First-principles data

## gaseous InF3(PMe3)⁻, doublet, anion of: trifluoro(trimethylphosphine)indium
ωB97X-D3(BJ) results
minimum In–F distance between central atom and ligand: 2.085 Å
center-to-ligand d_max(In–F): 2.097 Å
R_In–P: 2.683 Å
smallest F–In–F bond angle: 114 °
∠(F–In–F)_max: 116 °
θ_min(F–In–P): 75 °